Simulation summary

triclinic Cl10 Li2 Pb1 Sn3 [#1]; PBEsol (remark: doubtful: the cell and its end members may not have kept one structure); mixing energy relative to LiSn2Cl5 and LiPb2Cl5 in the P1 structure 0.353 meV/atom